First-principles data

gas-phase oxidative addition Rh(EtCp)(CO) + SiH2Cl2 → RhH(SiHCl2)(EtCp)(CO)
functional: collision theory for hard spheres 5 Å across
remark: not checked against measurements; no saddle was found, and the real rate may be far lower; one step's saddle wasn't found in DFT; may be far slower at low pressure
log10 of an upper bound on the rate constant in cm³ molecule⁻¹ s⁻¹ (100 °C, high-pressure limit): -9.6
log10 of an upper bound on the rate constant in cm³ molecule⁻¹ s⁻¹ (200 °C, high-pressure limit): -9.5
log10 of an upper bound on the rate constant in cm³ molecule⁻¹ s⁻¹ (300 °C, high-pressure limit): -9.5
log10 of an upper bound on the rate constant in cm³ molecule⁻¹ s⁻¹ (400 °C, high-pressure limit): -9.4

gas-phase ligand exchange Sc(Me-amd)Cp2 + AlCl3 → Sc(Me-amd)CpCl + AlCpCl2, Me-amd: N,N'-dimethylacetamidinate
functional: collision-limit rate theory on PW6B95-D3(BJ)//ωB97X-D3(BJ)
remark: not checked against measurements; no saddle was found, and the real rate may be far lower; the pair may be trapped as a complex
log10 of an upper bound on the rate constant in cm³ molecule⁻¹ s⁻¹ (100 °C, high-pressure limit): -10.6
log10 of an upper bound on the rate constant in cm³ molecule⁻¹ s⁻¹ (200 °C, high-pressure limit): -10.1
log10 of an upper bound on the rate constant in cm³ molecule⁻¹ s⁻¹ (300 °C, high-pressure limit): -9.8
log10 of an upper bound on the rate constant in cm³ molecule⁻¹ s⁻¹ (400 °C, high-pressure limit): -9.7

gas-phase abstraction SiH(N(CH3)2)3 + Cl → Si(N(CH3)2)3 + HCl
functional: collision theory for hard spheres 5 Å across
remark: not checked against measurements; no saddle was found, and the real rate may be far lower
log10 of an upper bound on the rate constant in cm³ molecule⁻¹ s⁻¹ (100 °C, high-pressure limit): -9.4
log10 of an upper bound on the rate constant in cm³ molecule⁻¹ s⁻¹ (200 °C, high-pressure limit): -9.3
log10 of an upper bound on the rate constant in cm³ molecule⁻¹ s⁻¹ (300 °C, high-pressure limit): -9.3
log10 of an upper bound on the rate constant in cm³ molecule⁻¹ s⁻¹ (400 °C, high-pressure limit): -9.3

gas-phase protonolysis CoCl2 + CH3CH(CH3)OH → Co(CH3CH(CH3)O)Cl + HCl
functional: collision-limit rate theory on PBE0-D3(BJ)//ωB97X-D3(BJ)
remark: the same calculation in ωB97M-V missed its lab check on rates; no saddle was found, and the real rate may be far lower
log10 of an upper bound on the rate constant in cm³ molecule⁻¹ s⁻¹ (100 °C, high-pressure limit): -17.7
log10 of an upper bound on the rate constant in cm³ molecule⁻¹ s⁻¹ (200 °C, high-pressure limit): -16.0
log10 of an upper bound on the rate constant in cm³ molecule⁻¹ s⁻¹ (300 °C, high-pressure limit): -14.9
log10 of an upper bound on the rate constant in cm³ molecule⁻¹ s⁻¹ (400 °C, high-pressure limit): -14.1

vapor-phase conversion of ScBr3 and Ga(CH3)3 into Sc(CH3)Br2 and Ga(CH3)2Br by exchange of ligands
functional: collision-limit rate theory on PBE0-D3(BJ)//ωB97X-D3(BJ)
remark: not checked against measurements; no saddle was found, and the real rate may be far lower
log10 of an upper bound on the rate constant in cm³ molecule⁻¹ s⁻¹ (100 °C, high-pressure limit): -16.1
log10 of an upper bound on the rate constant in cm³ molecule⁻¹ s⁻¹ (200 °C, high-pressure limit): -14.4
log10 of an upper bound on the rate constant in cm³ molecule⁻¹ s⁻¹ (300 °C, high-pressure limit): -13.2
log10 of an upper bound on the rate constant in cm³ molecule⁻¹ s⁻¹ (400 °C, high-pressure limit): -12.4

gas-phase proton-transfer reaction TiH3Br + H2 → TiH4 + HBr
functional: collision-limit rate theory on ωB97M-V//ωB97X-D3(BJ)
remark: this method missed its lab check on rates; no saddle was found, and the real rate may be far lower
log10 of an upper bound on the rate constant in cm³ molecule⁻¹ s⁻¹ (100 °C, high-pressure limit): -36.0
log10 of an upper bound on the rate constant in cm³ molecule⁻¹ s⁻¹ (200 °C, high-pressure limit): -30.3
log10 of an upper bound on the rate constant in cm³ molecule⁻¹ s⁻¹ (300 °C, high-pressure limit): -26.5
log10 of an upper bound on the rate constant in cm³ molecule⁻¹ s⁻¹ (400 °C, high-pressure limit): -23.9

gas-phase ligand exchange via proton transfer GaF3 + (CH3)3CNH2 → Ga((CH3)3CNH)F2 + HF
functional: collision-limit rate theory on PW6B95-D3(BJ)//ωB97X-D3(BJ)
remark: the same calculation in ωB97M-V missed its lab check on rates; no saddle was found, and the real rate may be far lower; the pair may be trapped as a complex
log10 of an upper bound on the rate constant in cm³ molecule⁻¹ s⁻¹ (100 °C, high-pressure limit): -12.5
log10 of an upper bound on the rate constant in cm³ molecule⁻¹ s⁻¹ (200 °C, high-pressure limit): -12.0
log10 of an upper bound on the rate constant in cm³ molecule⁻¹ s⁻¹ (300 °C, high-pressure limit): -11.6
log10 of an upper bound on the rate constant in cm³ molecule⁻¹ s⁻¹ (400 °C, high-pressure limit): -11.3

gas-phase ligand exchange Ta((CH3)3CN)(N(CH3)2)3 + AlH(CH3)2 → TaH((CH3)3CN)(N(CH3)2)2 + Al(N(CH3)2)(CH3)2
functional: collision-limit rate theory on PBE0-D3(BJ)//ωB97X-D3(BJ)
remark: not checked against measurements; no saddle was found, and the real rate may be far lower; the pair may be trapped as a complex
log10 of an upper bound on the rate constant in cm³ molecule⁻¹ s⁻¹ (100 °C, high-pressure limit): -9.5
log10 of an upper bound on the rate constant in cm³ molecule⁻¹ s⁻¹ (200 °C, high-pressure limit): -9.5
log10 of an upper bound on the rate constant in cm³ molecule⁻¹ s⁻¹ (300 °C, high-pressure limit): -9.4
log10 of an upper bound on the rate constant in cm³ molecule⁻¹ s⁻¹ (400 °C, high-pressure limit): -9.4

insertion reaction WBr5 + SiCl2 → W(SiBrCl2)Br4 in the gas phase
functional: collision theory for hard spheres 5 Å across
remark: not checked against measurements; no saddle was found, and the real rate may be far lower; may be far slower at low pressure
log10 of an upper bound on the rate constant in cm³ molecule⁻¹ s⁻¹ (100 °C, high-pressure limit): -9.6
log10 of an upper bound on the rate constant in cm³ molecule⁻¹ s⁻¹ (200 °C, high-pressure limit): -9.6
log10 of an upper bound on the rate constant in cm³ molecule⁻¹ s⁻¹ (300 °C, high-pressure limit): -9.5
log10 of an upper bound on the rate constant in cm³ molecule⁻¹ s⁻¹ (400 °C, high-pressure limit): -9.5

gas-phase proton-transfer reaction MoH(O)2Br + H2 → MoH2(O)2 + HBr
functional: collision-limit rate theory on PW6B95-D3(BJ)//ωB97X-D3(BJ)
remark: the same calculation in ωB97M-V missed its lab check on rates; no saddle was found, and the real rate may be far lower
log10 of an upper bound on the rate constant in cm³ molecule⁻¹ s⁻¹ (100 °C, high-pressure limit): -29.2
log10 of an upper bound on the rate constant in cm³ molecule⁻¹ s⁻¹ (200 °C, high-pressure limit): -24.9
log10 of an upper bound on the rate constant in cm³ molecule⁻¹ s⁻¹ (300 °C, high-pressure limit): -22.0
log10 of an upper bound on the rate constant in cm³ molecule⁻¹ s⁻¹ (400 °C, high-pressure limit): -20.0

vapor-phase conversion of MoF5 and AlI3 into MoF4I and AlFI2 by exchange of ligands
functional: collision theory for hard spheres 5 Å across
remark: not checked against measurements; no saddle was found, and the real rate may be far lower; one step's saddle wasn't found in DFT; the pair may be trapped as a complex
log10 of an upper bound on the rate constant in cm³ molecule⁻¹ s⁻¹ (100 °C, high-pressure limit): -9.7
log10 of an upper bound on the rate constant in cm³ molecule⁻¹ s⁻¹ (200 °C, high-pressure limit): -9.7
log10 of an upper bound on the rate constant in cm³ molecule⁻¹ s⁻¹ (300 °C, high-pressure limit): -9.6
log10 of an upper bound on the rate constant in cm³ molecule⁻¹ s⁻¹ (400 °C, high-pressure limit): -9.6

vapor-phase conversion of TiH3Br and AlH3 into TiH4 and AlH2Br by exchange of ligands
functional: collision-limit rate theory on r2SCAN-D4//ωB97X-D3(BJ)
remark: not checked against measurements; no saddle was found, and the real rate may be far lower; the pair may be trapped as a complex
log10 of an upper bound on the rate constant in cm³ molecule⁻¹ s⁻¹ (100 °C, high-pressure limit): -17.4
log10 of an upper bound on the rate constant in cm³ molecule⁻¹ s⁻¹ (200 °C, high-pressure limit): -15.7
log10 of an upper bound on the rate constant in cm³ molecule⁻¹ s⁻¹ (300 °C, high-pressure limit): -14.6
log10 of an upper bound on the rate constant in cm³ molecule⁻¹ s⁻¹ (400 °C, high-pressure limit): -13.8

gas-phase abstraction Ru(chd)(CO)3 + F → Ru(cyclo[CH2CHCHCHCHCH])(CO)3 + HF, chd: 1,3-cyclohexadiene
functional: collision theory for hard spheres 5 Å across
remark: not checked against measurements; no saddle was found, and the real rate may be far lower
log10 of an upper bound on the rate constant in cm³ molecule⁻¹ s⁻¹ (100 °C, high-pressure limit): -9.3
log10 of an upper bound on the rate constant in cm³ molecule⁻¹ s⁻¹ (200 °C, high-pressure limit): -9.2
log10 of an upper bound on the rate constant in cm³ molecule⁻¹ s⁻¹ (300 °C, high-pressure limit): -9.2
log10 of an upper bound on the rate constant in cm³ molecule⁻¹ s⁻¹ (400 °C, high-pressure limit): -9.2

gas-phase ligand-exchange reaction Zr(N(CH3)2)4 + Al(CH3)3 → Zr(N(CH3)2)3(CH3) + Al(N(CH3)2)(CH3)2
functional: collision-limit rate theory on r2SCAN-D4//ωB97X-D3(BJ)
remark: not checked against measurements; no saddle was found, and the real rate may be far lower; the pair may be trapped as a complex
log10 of an upper bound on the rate constant in cm³ molecule⁻¹ s⁻¹ (100 °C, high-pressure limit): -10.6
log10 of an upper bound on the rate constant in cm³ molecule⁻¹ s⁻¹ (200 °C, high-pressure limit): -10.3
log10 of an upper bound on the rate constant in cm³ molecule⁻¹ s⁻¹ (300 °C, high-pressure limit): -10.1
log10 of an upper bound on the rate constant in cm³ molecule⁻¹ s⁻¹ (400 °C, high-pressure limit): -10.0

the gas-phase protolysis CuI + (CH3)2NNH2 → Cu(CH3N(CH3)NH) + HI
functional: collision-limit rate theory on PW6B95-D3(BJ)//ωB97X-D3(BJ)
remark: the same calculation in ωB97M-V missed its lab check on rates; no saddle was found, and the real rate may be far lower; the pair may be trapped as a complex
log10 of an upper bound on the rate constant in cm³ molecule⁻¹ s⁻¹ (100 °C, high-pressure limit): -31.3
log10 of an upper bound on the rate constant in cm³ molecule⁻¹ s⁻¹ (200 °C, high-pressure limit): -26.8
log10 of an upper bound on the rate constant in cm³ molecule⁻¹ s⁻¹ (300 °C, high-pressure limit): -23.8
log10 of an upper bound on the rate constant in cm³ molecule⁻¹ s⁻¹ (400 °C, high-pressure limit): -21.7

gas-phase ligand exchange TiHCpCl2 + AlH3 → TiH2CpCl + AlH2Cl
functional: collision-limit rate theory on PW6B95-D3(BJ)//ωB97X-D3(BJ)
remark: not checked against measurements; no saddle was found, and the real rate may be far lower; the pair may be trapped as a complex
log10 of an upper bound on the rate constant in cm³ molecule⁻¹ s⁻¹ (100 °C, high-pressure limit): -12.7
log10 of an upper bound on the rate constant in cm³ molecule⁻¹ s⁻¹ (200 °C, high-pressure limit): -11.8
log10 of an upper bound on the rate constant in cm³ molecule⁻¹ s⁻¹ (300 °C, high-pressure limit): -11.1
log10 of an upper bound on the rate constant in cm³ molecule⁻¹ s⁻¹ (400 °C, high-pressure limit): -10.6

the gas-phase abstraction MoF6 + GeH3 → MoF5 + GeH3F
functional: collision theory for hard spheres 5 Å across
remark: not checked against measurements; no saddle was found, and the real rate may be far lower
log10 of an upper bound on the rate constant in cm³ molecule⁻¹ s⁻¹ (100 °C, high-pressure limit): -9.5
log10 of an upper bound on the rate constant in cm³ molecule⁻¹ s⁻¹ (200 °C, high-pressure limit): -9.5
log10 of an upper bound on the rate constant in cm³ molecule⁻¹ s⁻¹ (300 °C, high-pressure limit): -9.4
log10 of an upper bound on the rate constant in cm³ molecule⁻¹ s⁻¹ (400 °C, high-pressure limit): -9.4

gas-phase ligand exchange Co(Me-amd)2 + Zn(C2H5)2 → Co(Me-amd)(C2H5) + Zn(Me-amd)(C2H5), Me-amd: N,N'-dimethylacetamidinate
functional: collision-limit rate theory on PW6B95-D3(BJ)//ωB97X-D3(BJ)
remark: not checked against measurements; no saddle was found, and the real rate may be far lower; a ground state's spin is unsure
log10 of an upper bound on the rate constant in cm³ molecule⁻¹ s⁻¹ (100 °C, high-pressure limit): -16.9
log10 of an upper bound on the rate constant in cm³ molecule⁻¹ s⁻¹ (200 °C, high-pressure limit): -15.1
log10 of an upper bound on the rate constant in cm³ molecule⁻¹ s⁻¹ (300 °C, high-pressure limit): -13.9
log10 of an upper bound on the rate constant in cm³ molecule⁻¹ s⁻¹ (400 °C, high-pressure limit): -13.0